First-principles data

- amorphous HfO2 with 6.7×10¹⁴ OH/cm², reaction [C4H9S]* + ZnEt2 → Et* + [C4H9S]ZnEt (ZnEt2 = diethylzinc) at a full inhibitor layer of butanethiol (bound by BuSH + OH* → C4H9S* + H2O; 3.3 per nm²), cell footprint 1.19 nm², gas pressure set to 10 Pa: transition-state theory on rev-vdW-DF2//r2SCAN+rVV10 (remark: not checked against measurements; from a constrained structure, not a true saddle; in the adsorbed product the ligand only bridges to the surface; one patch of a glass that a learned potential made; the constraint may raise the top; with estimated vibrations) log10 of the net rate per site in s⁻¹, ignoring competing reactions (150 °C) -6.4, log10 of the net rate per site in s⁻¹, ignoring competing reactions (250 °C) -4.6, log10 of the net rate per site in s⁻¹, ignoring competing reactions (350 °C) -3.9